According to r2SCAN+U and HSE06, Ni11Zn2O13 (Immm, no. 71) has an εs of 13.